DFT results

Calculations on Co2GaHf2Pt2Zn (space group P-4m2, No. 115) (+1.5% uniaxial deformation along [110]) with PBEsol yield a density of states N(E) averaged over approximately EF ± 0.2 eV of 0.608 states/eV per atom, a spin polarization near EF of -13.82 %, a maximum local spin moment of 0.912 Bohr magnetons, an energy relative to the unstrained structure of -1.137 meV atom⁻¹ and an axial stress under uniaxial loading (tensile positive) of -1.378 GPa.

With LDA, we obtain for C5Ge3Si6 (space group R3m, No. 160) (under 3 GPa pressure) a density of states N(E) averaged over approximately EF ± 0.4 eV of 0.249 states/eV per atom.

Calculations on Be4Mg2SeTe5 (space group Cm, No. 8) with PET-MAD-S 1.6 (machine-learned potential) yield a cell volume per atom of 25.0 Å3/atom.

Calculations on O2Si (space group P212121, No. 19) (biaxial ε∥ = -1%, (001) plane) with r²SCAN yield a reciprocal of the direction-averaged inverse hole effective mass of 1.879 mₑ.

With r²SCAN, we obtain for YZr2Al4 (space group I4/mmm) a cell volume per atom of 20.6 Å3/atom.

Calculations on La6Sb3PSe2 (space group C2/m) with HSE06 yield a theoretical E_gap of 0.00 eV.

With HSE06, we obtain for CuInSn (space group R-3m, No. 166) a theoretical E_gap of 0.00 eV.

With PBEsol+SOC, we obtain for Br6Li2Ru (space group R-3, No. 148) a theoretical E_gap of 0.00 eV.